| compound | functional | remark | energy barrier for the surface reaction from the adsorbed initial state [eV] |
|---|---|---|---|
| elementary step COOH* → CO₂* + H* at the N/Ti-terminated (100) surface of TiN | r2SCAN+rVV10//rev-vdW-DF2 | the same calculation in rev-vdW-DF2 missed its lab check | 1.03 |